HSE06 gives Ba3HgHf4O12 [I4/mmm] a calculated minimum vertical gap between the valence and conduction bands of 3.66 eV, a density of 8.92 g/cm^3 and a ΔE vs. competing phases of 60 meV/atom.
r²SCAN+U fit to orders, mean field gives MgMnO₃ [#161] (transition: Curie) a mean-field Curie temperature from energy mapping of 137 K.
r²SCAN gives CsFeCoAs₂ [#129] a V/N of 23 A^3/atom.
PBE predicts that lithium iron(III) oxide [#92] has a max. atomic moment of 3.26 Bohr magnetons, a saturation magnetisation μ_0M_s of 0.00 T and a lowest energy among non-FM spin configurations, referenced to FM of -572 meV per magnetic atom. Experiment gives LiFeO2 (tetragonal, I41/amd) an ordered moment of 4.5 μB (for Fe, 77 K).
r²SCAN gives delafossite cuprous ferrite a heat of formation of -1.2 eV atom⁻¹. Experimentally, it has a formation enthalpy of -1.38 eV/atom (single crystal, 298 K).
PBE predicts that NaNiTiCl₇ [#2] has a max. atomic moment of 1.44 Bohr magnetons, a saturation magnetisation μ_0M_s of 0.04 T and a lowest energy among non-FM spin configurations, referenced to FM of 10 meV per magnetic atom.
PBE gives CsCr₃S₅ [#12] a max. atomic moment of 2.74 Bohr magnetons, a saturation magnetisation μ_0M_s of 0.19 T and a lowest energy among non-FM spin configurations, referenced to FM of -16 meV per magnetic atom.
PBEsol, harmonic predicts that TlScSe₂ [#166] (element: Tl) has a PBEsol frequency of the lowest zone-center optical mode (imaginary given as negative) of 49 cm⁻¹, a PBEsol wavenumber of the highest mode at q = 0 with no LO-TO correction of 264 cm⁻¹, a PBEsol frequency of the softest cell-doubling mode (negative values denote imaginary modes) of 33 cm⁻¹, a most negative imaginary-mode wavenumber calculated with the PBEsol functional (0 if none) of 0 cm⁻¹, a maximum phonon frequency (PBEsol) of 285 cm⁻¹ and a ⟨ωph⟩ from PBEsol of 121 cm⁻¹.
HSE06 gives BiCdO₂Cl [#11] a calculated minimum vertical gap between the valence and conduction bands of 4.28 eV.
r²SCAN gives CsPbO(CO3) [Cm] a density of 5.60 g/cm^3, a ΔE vs. competing phases of 55 meV/atom and a cohesive energy (E_coh) of 4.71 eV atom⁻¹.
r²SCAN+U+rVV10 gives Mg₂VCl₆ [#162] a max. atomic moment of 2.49 Bohr magnetons, a saturation magnetisation μ_0M_s of 0.00 T and a lowest energy among non-FM spin configurations, referenced to FM of -1 meV per magnetic atom.
r²SCAN+rVV10 gives ThMnPO [#129] a V/N of 16 A^3/atom.
r²SCAN predicts that KCrS [#129] has a max. atomic moment of 3.65 Bohr magnetons, a saturation magnetisation μ_0M_s of 0.00 T, a magnitude of the spin polarization at the Fermi level of 0.0 % and a lowest energy among non-FM spin configurations, referenced to FM of -506 meV per magnetic atom.
r²SCAN predicts that Al(OH)F₂ [#35] has a net magnetic moment μ of 0.0 μB per atom.
r²SCAN+rVV10 gives K₆Si₂O₇ [#14] a bulk elastic modulus of 51 GPa.
r²SCAN gives Mn₃B₁₀ [#12] a max. atomic moment of 0.78 Bohr magnetons, a saturation magnetisation μ_0M_s of 0.00 T, a magnitude of the spin polarization at the Fermi level of 0.0 % and a lowest energy among non-FM spin configurations, referenced to FM of -13 meV per magnetic atom.